First-principles data

With r2SCAN-L, we obtain for YZrCo2 in P4/mmm a magnetic moment of 0.32 Bohr magnetons per atom.
Calculations on CrNbF6 in P4/mmm with DFT (r2SCAN) yield a magnetic moment of 0.20 Bohr magnetons per atom.
With DFT-PBEsol, we obtain for neptunium monoantimonide(001) surface in Fm-3m (t_film = 18.4 Å) a magnetic moment of 1.97 Bohr magnetons per atom.
With hybrid DFT (HSE06), we obtain for Ni5Ge in C2/m a magnetic moment of 0.53 Bohr magnetons per atom.
With DFT (r2SCAN), we obtain for TaNb2Mo3Co15Pt3 in P1 a magnetic moment of 0.50 Bohr magnetons per atom.
Calculations on dicesium plutonyl tetrachloride(001) surface in C2/m (t_film = 5.9 Å) with hybrid DFT (HSE06) yield a magnetic moment of 0.22 Bohr magnetons per atom.
With DFT (r2SCAN), we obtain for triiron silicide(0001) surface in P63/mmc (t_film = 8.1 Å) a magnetic moment of 1.90 Bohr magnetons per atom.
With DFT (r2SCAN), we obtain for CoNi(10-11) surface in R-3m (t_film = 8.5 Å) a magnetic moment of 1.31 Bohr magnetons per atom.
Calculations on plutonium(III) oxybromide(100) surface in P4/nmm (t_film = 4.0 Å) with hybrid DFT (HSE06) yield a magnetic moment of 1.67 Bohr magnetons per atom.
With DFT-PBEsol, we obtain for Fe3As(0001) surface in P63/mmc (t_film = 8.4 Å) a magnetic moment of 1.59 Bohr magnetons per atom.
With LDA+U, we obtain for Gd2Au2Sn in P4/mbm a magnetic moment of 2.89 Bohr magnetons per atom.
Calculations on Co6Cu in C2/m with PBEsol+SOC yield a magnetic moment of 1.37 Bohr magnetons per atom.
Calculations on the (111) surface of CmPd3 in Pm-3m (9.4 Å film) with DFT-PBEsol (remark: not the ground state) yield a magnetic moment of 1.75 Bohr magnetons per atom.
With vdW-DF, we obtain for Sr2Mn3As2O2(100) surface in I4/mmm (t_film = 5.8 Å) a magnetic moment of 1.01 Bohr magnetons per atom.
Calculations on HfCo4As2(100) surface in P42/mnm (t_film = 3.5 Å) with hybrid DFT (HSE06) yield a magnetic moment of 1.02 Bohr magnetons per atom.
With rVV10, we obtain for an isolated sheet of MnCoTe2 in P-4m2 (N = 2 layers) (remark: doubtful) a magnetic moment of 0.51 Bohr magnetons per atom.
Calculations on Cu4MnTe4(001) surface in I-42m (t_film = 17.7 Å) with DFT (r2SCAN) yield a magnetic moment of 0.39 Bohr magnetons per atom.
With DFT (r2SCAN), we obtain for Rh6CoPt2(100) surface in C2/m (t_film = 16.2 Å) a magnetic moment of 0.66 Bohr magnetons per atom.
With DFT-PBEsol, we obtain for CoNi4 in C2/m a magnetic moment of 0.83 Bohr magnetons per atom.
Calculations on Ru2Ni3Cu2 in R-3m with DFT-PBEsol yield a magnetic moment of 0.23 Bohr magnetons per atom.
Calculations on the (100) surface of GdCoSi3 in I4mm (6.0 Å film) with hybrid DFT (HSE06) yield a magnetic moment of 1.58 Bohr magnetons per atom.
With DFT-PBEsol, we obtain for MnPt2Zn8(010) surface in Immm (t_film = 7.0 Å) (remark: not the ground state) a magnetic moment of 0.34 Bohr magnetons per atom.
With OFR2, we obtain for MnIr4 in I4/m (remark: not the ground state) a magnetic moment of 0.62 Bohr magnetons per atom.
Calculations on Pt3Ni7 in C2/m with DFT (r2SCAN) yield a magnetic moment of 0.69 Bohr magnetons per atom.